At the RPBE at r²SCAN's lattice level, C on O's site next to Y on Hf's site in HfO2 [Pca21] (charge -1, at a 4-fold site of O, C1 symmetry, local vibrational mode: the only one, an asymmetric Hf-C-Hf stretch) (remark: its lab check passed, but had no case like this) shows a harmonic wavenumber of 851 1/cm.

According to rev-vdW-DF2, the band of the antisymmetric C-H stretch of CH3 bonded to N (the higher in wavenumber of 2 such; 2 modes per cell) at the reacting site before the step O-H* + (O)2Hf(C5H5)(NMe2)* → (O)3Hf(C5H5)* + HNMe2 (earlier: HfCp(NMe2)3 binds at O-H and loses NMe2 as HNMe2, then the grafted group loses NMe2 as HNMe2 to another O-H) on amorphous SiO2 with 4.1 OH per nm² (1.5 nm² cell) (remark: such values missed their lab check in r2SCAN+rVV10; one small patch, and a learned potential made the glass) has an intensity-weighted harmonic frequency ΣI_iω_i/ΣI_i of 2987 1/cm.

At the r²SCAN+rVV10 level, the band of the symmetric N-H stretch of hydrogen-bonded NH2 bonded to Si (4 modes per cell) at the reacting site before the step N-H* + Hf(NMe2)4 → N-Hf(NMe2)3* + HNMe2 on β-Si3N4(10-10) (NH2: 4.5 nm⁻², NH: 4.5 nm⁻²) (in-plane cell area of 1.3 nm²) (remark: such values missed their lab check in r2SCAN+rVV10) shows an intensity-weighted harmonic frequency ΣI_iω_i/ΣI_i of 3422 1/cm and a harmonic band position after H → D exchange of 2479 1/cm.

According to DFT (PBEsol), the band of the scissor of CH2 bonded to three Ru (one mode per cell) at the reacting site after the step Me* → CH2* + H* (earlier: Me is adsorbed alone) on bare Ru(0001) (1.0 nm² cell) (remark: such values missed their lab check in r2SCAN+rVV10; the product may have lower forms) has a harmonic wavenumber of 1504 1/cm.

According to rev-vdW-DF2, the band of the Ga-N stretch of N bonded to three Ga and Hf (mixed with the symmetric Hf-N stretch of N bonded to three Ga and Hf; the higher in wavenumber of 2 such; one mode per cell) at the reacting site after the step HfCl4 → HfCl3* + Cl* on bare (10-10) surface of GaN (in-plane cell area of 1.0 nm²) (remark: the product may have lower forms) has a harmonic wavenumber of 504 1/cm.

At the rev-vdW-DF2 level, the band of the C-H stretch of CH3 bonded to three Mo (the lower in wavenumber of 2 such; one mode per cell) at the reacting site after the step Pt(MeCp)Me3 → Pt(MeCp)Me2* + Me* on bare Mo(110) (1.1 nm² cell) (remark: such values missed their lab check in r2SCAN+rVV10; other bonds also changed, which the equation doesn't show; the product may have lower forms) shows a harmonic wavenumber of 2577 1/cm.

According to DFT (PBEsol), the band of the bend of CH bonded to two C and Ru (the 6th highest in wavenumber of 7 such; one mode per cell) at the reacting site after the step Ru(chd)(CO)3 → Ru(chd)(CO)2* + CO (chd = 1,3-cyclohexadiene) on OH-terminated α-Al2O3(0001) with 15.3 bridging OH nm⁻² (in-plane cell area of 1.4 nm²) (remark: such values missed their lab check in r2SCAN+rVV10; the product may have lower forms) has a harmonic wavenumber of 893 1/cm.

According to DFT (PBEsol), the band of the symmetric Si-Cl stretch of Cl bonded to Si (mixed with the Si-Si stretch of Si bonded to three Cl and Si; motion of the slab's own bonds; one mode per cell) at the reacting site after the step SiCl2(g) + Cl* → SiCl3* (at a surface Si atom) on Cl-covered Si(001)-2×1 (2.4 nm² cell) (remark: the product may have lower forms; less sure, as it couples to atoms that were held) has a harmonic wavenumber of 384 1/cm.

According to r²SCAN+rVV10, the band of the bend of SiH bonded to two C and Si (the higher in wavenumber of 2 such; one mode per cell) beside the reacting site before the step C2H2(g) → C2H2* (at the two atoms of one dimer (bare Si and bare Si)) on otherwise H-passivated cubic (3C) SiC(001)-2×1 (in-plane cell area of 1.5 nm²) (remark: less sure, as it couples to atoms that were held) has a harmonic wavenumber of 735 1/cm and a harmonic band position after H → D exchange of 554 1/cm.

According to PBEsol at r²SCAN's lattice, the nitrogen-nitrogen pair (NO–NO) in magnesium monoxide (MgO) (charge +4, C2v symmetry, local vibrational mode: the only one, mainly a stretch of N-N) (remark: its lab check passed, but had no case like this) has a harmonic wavenumber of 2034 1/cm.

According to RPBE at r²SCAN's lattice, the sulfur-hydrogen pair (S_As–H_i) in CuAu-type In0.5Ga0.5As (In and Ga in alternate (001) planes (the real alloy is mostly random), charge 0, Cs symmetry, local vibrational mode: the 3rd highest of 5, a bend or wag of H across its bond to Ga) has an ω_harm (64-site cell, 1 k-point) of 670 1/cm.

According to DFT (PBEsol), the band of the O-H stretch of weakly hydrogen-bonded OH bonded to three In (one mode per cell) at the reacting site after the step O-H* + HfCl4 → O-HfCl3* + HCl on hydroxyl-terminated bixbyite In2O3(111) with 3.4 bridging OH groups per square nanometer (in-plane cell area of 1.8 nm²) (remark: such values missed their lab check in r2SCAN+rVV10; the product may have lower forms) has a harmonic wavenumber of 3436 1/cm.

According to r²SCAN+rVV10, the band of the rock of CH3 bonded to Si (mixed with the antisymmetric Si-C stretch of CH3 bonded to Si; the 2nd highest in wavenumber of 3 such; 2 modes per cell) at the reacting site after the step SiMe3(NMe2) → SiMe3* + NMe2* on bare GaAs(110) (1.4 nm² cell) (remark: the product may have lower forms) has an intensity-weighted harmonic frequency ΣI_iω_i/ΣI_i of 751 1/cm and a harmonic band position after H → D exchange of 628 1/cm.

At the DFT (r2SCAN) level, Li on Zn's site next to Li on Zn's site in zinc-blende ZnSe [F-43m] (charge 0, Cs symmetry, local vibrational mode: the highest of 4) shows a harmonic wavenumber of 502 1/cm, an ω_harm (64-site cell, 1 k-point) of 502 1/cm and a harmonic ν̃ (⁶Li in place of ⁷Li at both of the defect's Li) of 540 1/cm.

At the r²SCAN+rVV10 level, the band of the C-C stretch of CH bonded to two C and Ru (mixed with the C-C stretch of CH2 bonded to two C; bend of CH bonded to two C and Ru; the higher in wavenumber of 2 such; 2 modes per cell) at the reacting site after the step Ru(EtCp)2 → C14H17Ru* + H* (Ru(EtCp)2 dissociates at a C-H bond of an ethyl's CH3) on clean (111) surface of iridium (in-plane cell area of 1.0 nm²) (remark: such values missed their lab check in r2SCAN+rVV10; the product may have lower forms) shows an intensity-weighted harmonic frequency ΣI_iω_i/ΣI_i of 1495 1/cm and a harmonic band position after H → D exchange of 1452 1/cm.

At the PBEsol at r²SCAN's lattice level, interstitial O next to interstitial O in β-Ga2O3 [C2/m] (charge 0, at a 3-fold site of O, C1 but nearly Cs symmetry, local vibrational mode: the highest of 2, mainly a stretch of O-O) (remark: its lab check passed, but had no case like this) shows an ω_harm (80-site cell, 1 k-point) of 951 1/cm.

At the RPBE at r²SCAN's lattice level, the fluorine-hydrogen pair (F_O–H_i) in C-type yttrium sesquioxide (charge 0, C1 symmetry, local vibrational mode: the 2nd highest of 3) shows an ω_harm (80-site cell, 1 k-point) of 1106 1/cm.

At the DFT (r2SCAN) level, the molybdenum-phosphorus pair (MoW–PSe) in 2H-tungsten(IV) selenide [P63/mmc] (2H polytype, at the measured lattice, charge -1, Cs symmetry, local vibrational mode: the 4th highest of 4, mostly of atoms other than the defect's P) (remark: may lie within the host's longitudinal optical band) shows a harmonic wavenumber of 319 1/cm.

According to rev-vdW-DF2, the band of the torsion of CH3 bonded to C (mixed with the skeletal bend at N bonded to two C and Si; one mode per cell) at the reacting site before the step O-H* + O-SiH2(NEt2)* → (O)2SiH2* + HNEt2 (earlier: SiH2(NEt2)2 binds at O-H and loses NEt2 as HNEt2) on OH-terminated amorphous InGaZnO4 (6.9 OH nm⁻²) (in-plane cell area of 1.2 nm²) (remark: such values missed their lab check in r2SCAN+rVV10; one small patch, and a learned potential made the glass) has a harmonic wavenumber of 324 1/cm.